Calculations on a surface Co atom (bonded to 9 Co, and to B and Cl of the adsorbate; 0.1 Å above the adsorbate-free surface's top heavy atom; one of 3 alike) beside the adsorbed product of the step BCl3 → BCl2* + Cl* on bare Co(0001) (coverage 1.19 per nm²) with r²SCAN ΔSCF on r²SCAN+rVV10 geometries (remark: its lab check passed, but had no case like this; the product may have lower forms; about the mean of a spin-split line) yield a ΔE_B(Co 2p3/2) relative to the substrate line of -0.03 eV, a Co 2p3/2 CLS in the initial-state approximation, relative to the substrate peak of -0.12 eV and a core-hole screening contribution to the Co 2p3/2 BE shift relative to the substrate signal of 0.09 eV.